{"formula": "Sr2Co2O5 (strontium cobalt oxide)", "sg": "Ima2", "xc": "HSE", "theoretical energy gap [eV]": 0.00}
{"formula": "MgCoGe2 (magnesium cobalt germanide)", "sg": "Cmcm", "xc": "r²SCAN", "theoretical energy gap [eV]": 0.00}
{"formula": "C7H11NO5", "sg": "P-1", "xc": "HSE", "theoretical energy gap [eV]": 3.78}
{"formula": "Na2MnNpCl8 (sodium manganese neptunium chloride)", "sg": "P2/m", "xc": "HSE", "theoretical energy gap [eV]": 2.40}